At the HSE06 hybrid DFT level, Na on Al's site in wurtzite AlN (P63mc) (charge 0, spin 1, about Cs symmetry, nucleus: Al with 4 N at 1.87 to 1.88 Å, 1.88 Å from the atom with the most spin, mean of 2 alike) shows a quadrupole coupling eQVzz/h of ²⁷Al of 3.90 MHz, a field-gradient asymmetry η of 0.74, a net spin on the atom (in its Voronoi cell) of -0.003 electrons, a net s spin on the atom (in its PAW sphere) of -0.003 electrons, a net p spin on the atom (in its PAW sphere) of -0.006 electrons and a net d spin on the atom (in its PAW sphere) of 0.004 electrons.

At the DD-PBE0 on HSE06 geometries level, C(O)–Cuᵢ in sapphire (alumina) (charge 0, spin 1/2, about C1 symmetry, nucleus: Al with 5 O at 1.87 to 2.04 Å and 1 C at 1.97 Å, 3.55 Å from the atom with the most spin) shows a quadrupole coupling eQVzz/h of ²⁷Al of -13.5 MHz and a net spin on the atom (in its Voronoi cell) of 0.019 electrons.